Computed values

c-elemental silicon, hydrogen–germanium complex (H_{i}–Ge_{Si}), net magnetization 0 μB (q = +1), 1 μB (q = 0) by HSE06 (remark: one charge is never the lowest (negative U); such values missed their lab check) → spectral width of the emission at T = 0 K (e⁻ capture, initial q = +1) 0.07 eV, emission FWHM at 0 K for hole capture in charge state 0 0.08 eV
beta-trisilicon tetranitride, rhenium incorporated on the silicon sublattice, net magnetization 1 μB (q = +2), 2 μB (q = +1) by HISS (remark: such values missed their lab check) → spectral width of the emission at T = 0 K (e⁻ capture, initial q = +2) 0.53 eV
monoclinic hafnium dioxide, lithium interstitial defect, net magnetization 1 μB (q = 0), 0 μB (q = -1) by HISS (remark: one charge is never the lowest (negative U); the host also self-traps holes; such values missed their lab check) → emission FWHM at 0 K for hole capture in charge state -1 0.50 eV
α-gallium(III) nitride, vacancy–boron complex (V_{Ga}–B_{Ga}), net magnetization 1 μB (q = -2), 0 μB (q = -3) by r2SCAN (remark: such values missed their lab check) → emission FWHM at 0 K for hole capture in charge state -3 0.29 eV
α-quartz silicon dioxide (P3_221), osmium incorporated on the silicon sublattice, spin magnetic moments of 2 and 3 μB in charge states 0 and -1, respectively, metastable in charge state 0 by HSE06 (remark: a lower electronic state was found; such values missed their lab check) → spectral width of the emission at T = 0 K (e⁻ capture, initial q = 0) 0.64 eV
4H-carborundum (P6_3mc), mercury incorporated on the silicon sublattice, at the h site of Si, total magnetic moment 1 μ_B for q = -1 and 0 μ_B for q = -2 by r2SCAN (remark: such values missed their lab check) → spectral width of the emission at T = 0 K (e⁻ capture, initial q = -1) 0.33 eV, emission FWHM at 0 K for hole capture in charge state -2 0.28 eV